Calculated properties

According to RPBE//r2SCAN+rVV10, the reaction MoOCl4 → MoCl4* + O* on Ru(0001), with a full layer of H in fcc hollows (1.01 nm² cell) (remark: r2SCAN+rVV10 missed its lab check on barriers) has an apparent activation energy relative to the separated reactants of 2.56 eV. At the optB88-vdW//r2SCAN+rVV10 level, the reaction WOCl4 → WOCl3* + Cl* at a full inhibitor layer of aniline (bound by aniline → C6H6N* + ½ H2; 2.7 per nm²), less one molecule per cell, on bare W(110) surface (surface cell area 1.48 nm²) (remark: not checked against measurements; an unconfirmed saddle) shows an apparent activation energy relative to the separated reactants of -4.46 eV and a reaction barrier from the adsorbed state of 0.02 eV. At the rev-vdW-DF2//r2SCAN+rVV10 level, the reaction [C4H9S]* + Ru(chd)(CO)3 → [C4H9S]Ru(chd)(CO)2* + CO (Ru(chd)(CO)3 = tricarbonyl(1,3-cyclohexadiene)ruthenium) at a full inhibitor layer of butanethiol (bound by BuSH → C4H9S* + ½ H2; 6.1 per nm²) on bare Cu(111) surface (surface cell area 1.48 nm²) (remark: not checked against measurements; from a constrained structure, not a true saddle) shows an apparent activation energy relative to the separated reactants of 7.21 eV and a reaction barrier from the adsorbed state of 7.55 eV. At the r2SCAN+rVV10 level, the reaction Mo(cht)(CO)3 → Mo(cht)(CO)2* + CO* (Mo(cht)(CO)3 = tricarbonyl(cycloheptatriene)molybdenum) at a full inhibitor layer of 3-hexyne (bound by hexyne → C6H9* + ½ H2; 2.8 per nm²) on pristine TiN(100) (surface cell area 1.78 nm²) (remark: not checked against measurements; from a constrained structure, not a true saddle) shows an apparent activation energy relative to the separated reactants of 1.18 eV, a reaction barrier from the adsorbed state of 1.86 eV and a shift of the transition-state energy by the inhibitor, inhibited less uninhibited surface, each at its best site of 2.24 eV. At the optB88-vdW//r2SCAN+rVV10 level, the reaction Ru(tmm)(CO)3 → Ru(tmm)(CO)2* + CO (Ru(tmm)(CO)3 = tricarbonyl(trimethylenemethane)ruthenium) at a full inhibitor layer of (tert-butyl)(dimethylamino)dimethylsilane (bound by SiMe2(tBu)(NMe2) + H* → SiC6H15* + C2H7N; 0.7 per nm²) on methylated amorphous SiO2 with 2.8 Si-CH3/nm² and 1.4 OH/nm² (model of SiOCH) (surface cell area 1.45 nm²) (remark: not checked against measurements; a spectator ligand has slipped on or left its metal; from a constrained structure, not a true saddle; one patch of a glass that a learned potential made; the constraint may raise the top; the slab may have a lower form; the true top may be higher) shows an apparent activation energy relative to the separated reactants of 1.46 eV, a reaction barrier from the adsorbed state of 2.23 eV and a shift of the transition-state energy by the inhibitor, inhibited less uninhibited surface, each at its best site of 0.51 eV. At the rev-vdW-DF2//r2SCAN+rVV10 level, the reaction O-H* + Hf(NMe2)4 → O-Hf(NMe2)3* + HNMe2 (Hf(NMe2)4 = tetrakis(dimethylamido)hafnium) at a full inhibitor layer of 1-octanethiol (bound by OctSH + OH* → C8H17S* + H2O; 4.2 per nm²) on a-HfO2 slab with 6.7 surface OH per nm² (surface cell area 1.19 nm²) (remark: not checked against measurements; from a constrained structure, not a true saddle; one patch of a glass that a learned potential made) shows an apparent activation energy relative to the separated reactants of 4.79 eV, a reaction barrier from the adsorbed state of 5.37 eV and a shift of the transition-state energy by the inhibitor, inhibited less uninhibited surface, each at its best site of 6.46 eV. At the r2SCAN+rVV10 level, the reaction Ru(EtCp)(dmpd) → Ru(EtCp)* + dmpd* (Ru(EtCp)(dmpd) = (2,4-dimethylpentadienyl)(ethylcyclopentadienyl)ruthenium) on bare Co(0001) (0.84 nm² cell) (remark: this method missed its lab check on barriers; crowded by its periodic images) shows an apparent activation energy relative to the separated reactants of -0.68 eV. According to r2SCAN+rVV10, the reaction Ru(EtCp)2 → C14H17Ru* + H* (by C-H scission; Ru(EtCp)2 = bis(ethylcyclopentadienyl)ruthenium) on bare Ir(111) surface (surface cell area 1.02 nm²) (remark: this method missed its lab check on barriers; a higher saddle may lie on the way; crowded by its periodic images) has an apparent activation energy relative to the separated reactants of -2.14 eV. According to rev-vdW-DF2//r2SCAN+rVV10, the reaction O-H* + Hf(NMe2)4 → O-Hf(NMe2)3* + HNMe2 (Hf(NMe2)4 = tetrakis(dimethylamido)hafnium) at a full inhibitor layer of aniline (bound by aniline + OH* → C6H6N* + H2O; 3.3 per nm²) on OH-terminated hexagonal La2O3(0001) at a coverage of 10.0 OH nm⁻² (surface cell area 1.20 nm²) (remark: not checked against measurements; a higher saddle may lie on the way; an unconfirmed saddle; the slab has a lower form; the surface has many forms, and lower ones may exist) has an apparent activation energy relative to the separated reactants of 1.57 eV, a reaction barrier from the adsorbed state of 2.23 eV and a shift of the transition-state energy by the inhibitor, inhibited less uninhibited surface, each at its best site of 2.85 eV. According to optB88-vdW//r2SCAN+rVV10, the reaction [C6H5O]* + Hf(NMe2)4 → NMe2* + [C6H5O]Hf(NMe2)3 (Hf(NMe2)4 = tetrakis(dimethylamido)hafnium) at a full inhibitor layer of phenol (bound by phenol → C6H5O* + H*; 1.7 per nm²) on a-Si3N4 with 4.3 NH2/nm² and 4.3 NH/nm² (surface cell area 1.16 nm²) (remark: not checked against measurements; from a constrained structure, not a true saddle; its edge-sharing tetrahedra may be unusually reactive; one patch of a glass that a learned potential made; the slab has a lower form) has an apparent activation energy relative to the separated reactants of 0.65 eV and a reaction barrier from the adsorbed state of 2.06 eV. At the HSE06-D3(BJ)//r2SCAN+rVV10 level, the reaction O-H* + MoO2Cl2 → O-MoO2Cl* + HCl at a full inhibitor layer of butylphosphonic acid (bound by BuPO3H2 → PC4H10O3* + H*; 2.8 per nm²), less one molecule per cell, on OH-terminated wz-CoO(0001), 5.7 bridge-bonded OH per nm², a model for cobalt's native oxide (surface cell area 1.40 nm²) (remark: not checked against measurements) shows an apparent activation energy relative to the separated reactants of -1.45 eV, a reaction barrier from the adsorbed state of 0.69 eV, a shift of the transition-state energy by the inhibitor, inhibited less uninhibited surface, each at its best site of 0.08 eV, a ΔE_rxn (separated reactants → adsorbed products) of -1.62 eV and a ΔE_rxn (separated reactants → separated products) of -1.23 eV.